Computed values

r2SCAN+rVV10 gives the reaction N-Ta(NtBu)(NEt2)2* + NH3 + NH3 → N-Ta(NtBu)(NH2)(NEt2)* + HNEt2 + NH3 (co-reactant's ligand exchange; following N-H* + Ta(NtBu)(NEt2)3 → N-Ta(NtBu)(NEt2)2* + HNEt2; the grafted Ta is bonded to one NH of the surface) on (0001) surface of β-Si3N4 covered with NH2 (6.0 nm⁻²) and NH (6.0 nm⁻²) (A_cell = 1.50 nm²) (remark: charges from the smooth valence density) a transition-state Bader charge of the reacting tantalum atom of 2.51 e.
r2SCAN+rVV10 predicts that the reaction TaCl5 → TaCl4* + Cl* (dissociative adsorption) on clean Cu(111) (in-plane supercell area 0.88 nm²) has a transition-state Bader charge of the reacting Ta atom of 2.12 e and a transition-state Bader charge of the reacting Cl atom of -0.58 e.